DFT results

* amorphous SiO2 with 4.1 OH per nm², surface O atom (bonded to Si, and to Hf of the adsorbate; 0.6 Å below the adsorbate-free surface's top heavy atom) beside reacted HfCp(NMe2)3 (turned into C11H24HfN3 (with H from the slab, on O)), coverage 0.69 per nm²: r2SCAN ΔSCF on r2SCAN+rVV10 geometries (remark: its lab check passed, but had no case like this; one small patch, and a learned potential made the glass; the surface is metastable, as it has a lower form; other products may be lower) O 1s binding energy (referenced to the vacuum level of the adsorbate-free surface, calibrated to one measured line) 536.29 eV, O 1s relative binding energy (substrate line set to zero) -1.91 eV, O 1s core-level shift excluding final-state screening, relative to the same line of the substrate -1.25 eV, O 1s core-level shift from the substrate line (final-state part only) -0.66 eV